First-principles data

PBE+U predicts that Mn$_{3}$AsO$_{7}$ (R3m) has an a-axis length of 8.340 Å and a length of lattice vector c of 7.040 Å.